{"formula": "NiAu2Sn4", "sg": "C2/m", "xc": "PET-OMat-S (machine-learned potential)", "VRH shear modulus G [GPa]": 20.92, "aggregate Young's modulus Y (VRH) [GPa]": 57.27, "Poisson's ratio (Voigt–Reuss–Hill average)": 0.369, "aggregate compressional wave velocity V_P [km/s]": 3.211, "polycrystalline transverse sound velocity [km/s]": 1.463, "Debye temperature (elastic) [K]": 173.9}